{"formula": "missing O atom near the interface of amorphous ZrO₂ with amorphous Al₂O₃", "case": "3.0 Å into the amorphous Al2O3 from interface 1, at a site bonded to 3 Al", "xc": "HISS", "remark": "one site in one model; shallow levels aren't counted; a lower structure may be missing", "stable defect charge at E_F − E_V = 0, with E_V that of a-ZrO₂ [e]": 2, "stable charge state at the CBM of amorphous ZrO₂ [e]": 0.00}
{"formula": "clean tungsten (110) surface", "case": "reaction [C2H3O2]* + HfCp2Me2 → Me* + [C2H3O2]Hf(C5H5)2Me* (HfCp2Me2 = bis(cyclopentadienyl)dimethylhafnium) at a full inhibitor layer of acetic acid (bound by AcOH → C2H3O2* + ½ H2; 7.4 per nm²), 1.48 nm² cell, gas at 10 Pa", "xc": "transition-state theory on optB88-vdW//r²SCAN+rVV10", "remark": "not checked against measurements; from a constrained structure, not a true saddle; the final products' energy is unknown; with estimated vibrations", "log10 of the net rate per site in s⁻¹ at 150 °C, ignoring competing reactions": -82.7, "log10 of the net rate per site in s⁻¹ at 250 °C, ignoring competing reactions": -67.6, "log10 of the net rate per site in s⁻¹ at 350 °C, ignoring competing reactions": -57.4}
{"formula": "alpha-Al₃Y", "case": "(0001) top surface, current in that plane and perpendicular to [11-20], single crystal with fully diffuse surfaces", "xc": "r²SCAN + a Boltzmann size-effect model", "remark": "not checked against measurements; its bulk resistivity comes from a calculation that missed its lab check", "square-wire resistivity at 295 K and 5 nm linewidth [micro-ohm cm]": 83.2, "square-wire resistivity at 295 K and 10 nm linewidth [micro-ohm cm]": 52.0, "square-wire resistivity at 295 K and 20 nm linewidth [micro-ohm cm]": 36.6}
{"formula": "tBuOH adsorbed on amorphous SiO2 with 4.1 OH per nm²", "case": "coverage 0.69 per nm², intact", "xc": "ωB97M-V//r²SCAN+rVV10", "remark": "the same calculation in r2SCAN+rVV10 missed its lab check; one small patch, and a learned potential made the glass; the surface is metastable, as it has a lower form", "adsorption energy, negative when adsorption is favourable [eV]": -1.14}
{"formula": "a regular Si-O bond near the interface of amorphous ZrO2 on amorphous SiO2", "case": "1.4 Å into the amorphous SiO2 from interface 1, total charge 0, reaction: Si-O + H2 → Si-H + H-O", "xc": "HISS", "remark": "one path at one site in one model; not checked against measurements", "initial-state energy on the reaction path, measured from the bare neutral site and isolated H₂ [eV]": 0.06, "relative energy of the transition state (zero: separated neutral site and H₂ gas molecule) [eV]": 4.23}
{"formula": "0.25 ML O(fcc)/Ir(111)-(2×2)", "case": "Br atom (bonded to H, and to Ir of the surface; donating an H bond to O) of intact adsorbed HBr, coverage 0.98 per nm²", "xc": "PBEsol ΔSCF on r²SCAN+rVV10 geometries", "remark": "at best metastable, as a reacted form is lower", "Br 3d5/2 core-level binding energy (CLBE, Fermi-level reference, aligned to one measured peak) [eV]": 70.20}
{"formula": "amorphous InGaZnO4 (cooled at 270 K/ps)", "case": "O atom (bonded to 1 In and 3 Zn; 3.31 Å from the defect) at an O vacancy holding two H (charge +2; as one H on metal and a hydroxyl; the missing O was bonded to 1 In, 1 Ga and 2 Zn; nearest metals Ga at 1.8 Å, In at 2.1 Å, Zn at 2.4 Å, Zn at 2.5 Å and In at 3.5 Å)", "xc": "DFT-r2SCAN", "remark": "such values missed their lab check; a learned potential made the glass", "¹⁷O QCC (C_Q) [MHz]": 2.69, "asymmetry η_Q of the quadrupole coupling tensor": 0.74}
{"formula": "unsupported 8-cation-layer (001) slab cleaved from ferroelectric o-HfO₂ (Pca21)", "case": "polar axis c, 1×2 cell, with 1 × (O²⁻ added on the positive face and O²⁻ taken off on the negative face) per 52 Å² cell", "xc": "r²SCAN on r²SCAN+rVV10 geometries", "remark": "not checked against measurements; rough, as the bare film leaves this phase", "energy change ΔE on adding charges to the faces of the bare film, per pair (negative if exothermic) [eV]": 3.813}
{"formula": "HfO₂:(Sc,F) in the polar Pca2₁ phase, 6.25% cation-site Sc and 3.12% anion-site F", "case": "stress-free, one quasi-random Hf30Sc2O62F2 cell, single domain, axis 1 the long one and 3 along the polarization as counted from fluorite", "xc": "DFT-HSE06", "remark": "not checked against measurements", "elastic constant C11 [GPa]": 372, "elastic constant C22 [GPa]": 412, "elastic constant C33 [GPa]": 409, "elastic constant C23 [GPa]": 131, "elastic constant C13 [GPa]": 102, "elastic constant C12 [GPa]": 140}
{"formula": "the gas-phase dissociative electron attachment e⁻ + ZrI2 → ZrI + I⁻", "xc": "ωB97M-V//ωB97X-D3(BJ)", "remark": "not checked against measurements; a ground state's spin is unsure", "thermochemical threshold E_th(0 K) [eV]": 0.87}
{"formula": "Nb₃Rh", "sg": "Pm3̄n", "case": "r2SCAN structure", "xc": "LAK + Boltzmann transport with a constant mean free path", "remark": "the same calculation in r2SCAN missed its lab check", "295 K ordinary Hall coeff. (low field, − for electrons, + for holes) [×10⁻¹⁰ m³/C]": 1.03}
{"formula": "YMgIn", "sg": "P6̄2m", "case": "r2SCAN structure", "xc": "LAK", "average Fermi velocity [×10⁵ m/s]": 4.92}
{"formula": "Hf(OiPr)4 adsorbed on 4H-SiC(0001), with one OH on each top Si atom", "case": "coverage 0.56 per nm², intact", "xc": "r²SCAN+rVV10", "remark": "an idealized termination", "d_min(Hf_ads-O_surf) [Å]": 2.42, "shortest O-H···O hydrogen bond length, from surface H to acceptor O [Å]": 1.48, "largest change in Hf-O bond length on adsorption [Å]": 0.148, "largest change in C-O bond length on adsorption [Å]": 0.028}
{"formula": "AlMe2Cl adsorbed on bare bixbyite In2O3(111)", "case": "coverage 0.56 per nm², intact", "xc": "r²SCAN+rVV10", "net Bader charge of the adsorbate [e]": 0.10, "vacuum energy level shift on adsorption [eV]": 0.24}
{"formula": "amorphous In-Zn-O with In:Zn = 2:1", "case": "O atom (bonded to 3 In and 1 Zn; 3.30 Å from the defect) at interstitial H (charge -1; as H on metal; nearest metals In at 1.8 Å, In at 2.1 Å, In at 2.7 Å, Zn at 3.1 Å and Zn at 3.4 Å)", "xc": "HSE06 on r²SCAN geometries", "remark": "such values missed their lab check; a learned potential made the glass; usually not the lowest form at this charge", "¹⁷O QCC (C_Q) [MHz]": -1.53}
{"formula": "near-interface regular oxygen atom, a-HfO₂ on a-In₃GaZn₂O₈", "case": "2.1 Å into the amorphous HfO2 from interface 2, total charge +1, reaction: O-H → H on another O, sought towards the channel's middle", "xc": "DFT-r2SCAN", "remark": "one path at one site in one model; not checked against measurements", "reverse energy barrier [eV]": 0.47}